DFT results

a single Ag adatom on Mo(110) under 1.5% of biaxial tension / r2SCAN+rVV10 / shortest distance to an Mo atom at the most stable adsorption site: 2.74 Å / height above the topmost atom of the clean surface at the most stable adsorption site: 2.17 Å / Bader charge at the most stable site: -0.27 e / absolute value of the Hirshfeld-projected spin moment on the adatom, most stable site: 0.00 Bohr magnetons